Computed values

- (0001) surface of β-Si₃N₄ covered with NH₂ (6.0 nm⁻²) and NH (6.0 nm⁻²), reaction N-SiF3* + NH3 → N-SiF2(NH2)* + HF (co-reactant's ligand exchange; following N-H* + SiF4 → N-SiF3* + HF; the grafted Si is bonded to one NH of the surface), in-plane supercell area of 1.50 nm²: r2SCAN+rVV10 newly formed Si–N bond distance in the final state 1.68 Å
- aminated monoclinic HfO2(001), with 3.8 bridging NH2 and 3.8 bridging OH per nm², reaction N-H* + SiH3(NiPr2) → N-SiH3* + HNiPr2 (first ligand exchange), 1.06 nm² cell: r2SCAN+rVV10 newly formed Si–N bond distance in the final state 1.74 Å